Task: estimate the r²SCAN+rVV10 result for orthorhombic MnBa2As2 (space group Ibam).
Answer: magnitude of the Mn quadrupole coupling constant 7.05 MHz, Mn NQR frequency ν_NQR (highest line) 2.09 MHz, V_zz at the As nucleus -1.17 ×10²¹ V/m², EFG asymmetry parameter η at the As site 0.76, magnitude of the As quadrupole coupling constant 8.81 MHz and As NQR frequency ν_NQR (highest line) 4.81 MHz

Task: estimate the r2SCAN result for rhombohedral AlCuPdSr (space group R3m).
Answer: magnitude of the Pd quadrupole coupling constant 143 MHz, Pd NQR frequency ν_NQR (highest line) 42.8 MHz, V_zz at the Cu nucleus 6.22 ×10²¹ V/m², EFG asymmetry parameter η at the Cu site 0.00, magnitude of the Cu quadrupole coupling constant 33.1 MHz and Cu NQR frequency ν_NQR (highest line) 16.5 MHz